B3LYP-D4/C-PCM with no outer waters run on aqueous [Sc(C2O4)2(H2O)3]⁻, pentagonal bipyramidal, singlet, ligand bound by 4 carboxyl O; ligand, in any protonation state: oxalate finished: shortest bond length from Sc to the ligand's carboxyl O = 2.099 Å, longest bond length from Sc to the ligand's carboxyl O = 2.168 Å, shortest bond length from Sc to water = 2.214 Å, longest bond length from Sc to water = 2.246 Å